DFT results

crystal & symmetry & system & theory & remark & result \\
\hline
VRh3 intermetallic & Pm-3m & +1.2% uniaxial strain along [001] & optB88-vdW & - & density of states within about 0.2 eV of the Fermi level 0.648 states/eV per atom; mean Fermi velocity 4.659 10⁵ m/s; energy relative to the unstrained cell 1.801 meV/atom; uniaxial stress, positive in tension 3.600 GPa \\
MgPt6Ag & Fm-3m & - & r2SCAN & doubtful & density of states within about 0.2 eV of the Fermi level 0.774 states/eV per atom \\
AuIn2 intermetallic & P4/nmm & - & LDA & - & density of states within about 0.2 eV of the Fermi level 0.368 states/eV per atom \\
Hf2TiN2 (hafnium titanium nitride) & R-3m & on the lattice of Hf2ZrN2 & HSE06 & - & density of states within about 0.2 eV of the Fermi level 0.313 states/eV per atom \\
LaZr3 intermetallic & P4/mmm & - & PBEsol & - & density of states within about 0.2 eV of the Fermi level 1.359 states/eV per atom; mean Fermi velocity 3.508 10⁵ m/s; shear modulus (Hill average) 31.70 GPa; Young's modulus (Hill average) 81.91 GPa; elastic constant C11 125.9 GPa; elastic constant C12 20.02 GPa \\
Ta2Al3Sn & Fmmm & - & PBEsol & - & density of states within about 0.2 eV of the Fermi level 0.337 states/eV per atom \\
Zr3Te (zirconium telluride) & Pm-3m & on the lattice of Ti3Te & optB88-vdW & - & density of states within about 0.2 eV of the Fermi level 1.081 states/eV per atom \\
Nb4W3Mo2 & P-3m1 & - & LDA & - & density of states within about 0.2 eV of the Fermi level 0.517 states/eV per atom \\
La2Ni2I (lanthanum nickel iodide) & P-6m2 & - & HSE06 & - & density of states within about 0.2 eV of the Fermi level 0.525 states/eV per atom \\
NbRh & P4/mmm & +2.4% shear strain between [100] and [001] & vdW-DF-cx & - & density of states within about 0.2 eV of the Fermi level 0.824 states/eV per atom; mean Fermi velocity 6.076 10⁵ m/s; energy relative to the unstrained cell 3.409 meV/atom; shear stress 2.874 GPa \\
Cd4ZnGa intermetallic & P4/mmm & - & rev-vdW-DF2 & - & density of states within about 0.2 eV of the Fermi level 0.326 states/eV per atom \\
PbBeGe2P4 & I-4 & on the lattice of BeCdGe2P4 & HSE06 & - & density of states within about 0.2 eV of the Fermi level 0.401 states/eV per atom \\
ZrAgCu intermetallic & I4mm & - & BEEF-vdW & - & density of states within about 0.2 eV of the Fermi level 0.582 states/eV per atom; mean Fermi velocity 2.668 10⁵ m/s; shear modulus (Hill average) 23.86 GPa; Young's modulus (Hill average) 66.68 GPa; elastic constant C11 115.0 GPa; elastic constant C12 112.7 GPa \\
W3Rh2Pt & P3m1 & - & r2SCAN & - & density of states within about 0.2 eV of the Fermi level 0.873 states/eV per atom; Drude plasma energy (mean over directions) 5.666 eV; Drude plasma energy (in the basal plane) 6.548 eV; Drude plasma energy (along c) 3.250 eV; resistivity times mean free path, ρλ (mean over directions) 7.769 10⁻¹⁶ Ω m²; resistivity times mean free path, ρλ (in the basal plane) 6.016 10⁻¹⁶ Ω m² \\
Ru2YGeSi & I4mm & +1% biaxial strain in the (001) plane & r2SCAN & doubtful: the average over energy may be far from the value at the Fermi level itself, and can even change the other way & density of states within about 0.2 eV of the Fermi level 0.441 states/eV per atom \\
ZrNiSi (zirconium nickel silicide) & Imma & - & rev-vdW-DF2 & - & density of states within about 0.2 eV of the Fermi level 0.950 states/eV per atom \\
WZrS2Te2 & P3m1 & on the lattice of TiWS2Te2 & rVV10 & - & density of states within about 0.2 eV of the Fermi level 0.563 states/eV per atom \\
Ti2AlN (titanium aluminum nitride) & R-3m & - & PBEsol & - & density of states within about 0.2 eV of the Fermi level 0.460 states/eV per atom; mean Fermi velocity 3.276 10⁵ m/s; Drude plasma energy (mean over directions) 3.574 eV; Drude plasma energy (in the basal plane) 3.506 eV; Drude plasma energy (along c) 3.706 eV; resistivity times mean free path, ρλ (mean over directions) 15.61 10⁻¹⁶ Ω m² \\
Sc4RuAg3 intermetallic & P4/mmm & - & LDA & - & density of states within about 0.2 eV of the Fermi level 0.754 states/eV per atom \\
LaNi2PC & Cmcm & - & rSCAN & - & density of states within about 0.2 eV of the Fermi level 0.784 states/eV per atom \\
Sc3AlSi2 (scandium aluminum silicide) & Immm & +1.12% shear strain between [100] and [010] & r2SCAN & - & density of states within about 0.2 eV of the Fermi level 0.548 states/eV per atom; energy relative to the unstrained cell 0.769 meV/atom; shear stress 1.172 GPa \\
Pb3Ge5 (lead germanide) & Amm2 & +2.25% biaxial strain in the (010) plane, other dimensions held & HSE06 & - & density of states within about 0.2 eV of the Fermi level 0.150 states/eV per atom; energy relative to the unstrained cell 9.357 meV/atom; mean in-plane stress, positive in tension 2.186 GPa \\
NbTa2W3 intermetallic & Cmm2 & - & HSE06 & - & density of states within about 0.2 eV of the Fermi level 0.623 states/eV per atom \\
Nb2Pd intermetallic & I4/mcm & - & r2SCAN & doubtful: the average over energy may be far from the value at the Fermi level itself, and can even change the other way & density of states within about 0.2 eV of the Fermi level 1.037 states/eV per atom \\